First-principles data

Ga1 Pb1 Pt4 Y2 in No. 149 was studied in r²SCAN, where its crystal density equals 12.89 g cm⁻³, its average nearest-neighbour interatomic distance equals 2.715 Å, its cell length a equals 7.804 Å and its cell parameter along the c axis equals 9.048 Å.

Within GGA-PBEsol, L12 PuAl3 (remark: not the ground state) is found to have a crystal density of 7.156 g cm⁻³, an average nearest-neighbour interatomic distance of 2.987 Å, a cell length a of 4.225 Å and an avg. NN distance at the Al site (12 neighbors) of 2.987 Å. As measured, it has a density of 6.862 g/cm³ (cubic, form stable above 1483 K, X-ray density) and a = 4.262 Å (Cu3Au type).

MgCd4S4Se in Imm2 was studied in GGA-PBEsol, where its crystal density equals 4.530 g cm⁻³, its average nearest-neighbour interatomic distance equals 2.516 Å, its cell length a equals 4.146 Å, its lattice constant b equals 4.146 Å, its cell parameter along the c axis equals 29.06 Å and its avg. NN distance at the Cd site (4 neighbors) equals 2.552 Å.

Mo2 Se8 Ti1 V1 in No. 25 was studied in r2SCAN+D3(BJ), where its crystal density equals 6.175 g cm⁻³, its average nearest-neighbour interatomic distance equals 2.512 Å, its cell length a equals 3.330 Å, its lattice constant b equals 12.76 Å, its cell parameter along the c axis equals 5.840 Å and its avg. NN distance at the Ti site (6 neighbors) equals 2.547 Å.